Simulation summary

trigonal LaInCu$_2$O$_4$ [P$\bar{3}$m1, No. 164] / mBEEF / electron effective mass 0.49 mₑ
trigonal Mg$_2$Al$_2$S$_3$Te$_2$ [P$\bar{3}$m1, No. 164] / HLE17 / electron effective mass 0.41 mₑ